{"compound": "an extra Co atom in amorphous Zn2SiO4", "system": "mean over cells' lowest sites", "method": "HSE06 on r2SCAN geometries", "remark": "not checked against measurements; a learned potential made the glass; charge or spin leaves the guest in some cells; an electronic state is unsure", "transition level (+2/0) above Ev [eV]": 3.46}
{"compound": "Zr substitution at Mo paired with a neighbouring H adatom, free-standing 2D 2H-MoSe₂", "method": "DFT-HSE06", "remark": "the same atoms are lower as another defect; such values missed their lab check", "acceptor ionization energy (0/-1) [eV]": 0.70, "acceptor level (0/-1) below Ec [eV]": 1.27, "(0/-1) charge transition level relative to the vacuum level [eV]": -5.02}
{"compound": "Y on W's site beside an adatom of H in free-standing monolayer 2H-WS2", "method": "r2SCAN+rVV10", "remark": "the same atoms are lower as another defect; such values missed their lab check", "donor level (+1/0) above Ev [eV]": -0.11, "donor ionization energy (+1/0) [eV]": 2.08, "(+1/0) charge transition level relative to the vacuum level [eV]": -6.06, "acceptor ionization energy (0/-1) [eV]": 0.86, "acceptor level (0/-1) below Ec [eV]": 1.11, "(0/-1) charge transition level relative to the vacuum level [eV]": -5.09}
{"compound": "diamond-cubic germanium", "space_group": "Fd3̄m", "system": "pair made of substitutional S and substitutional B, net spin 0 μB at charge +1 and 1 μB at charge 0", "method": "DFT-r2SCAN", "remark": "this method missed its lab check", "donor level (+1/0) above Ev [eV]": 0.17, "donor ionization energy (+1/0) [eV]": 0.27}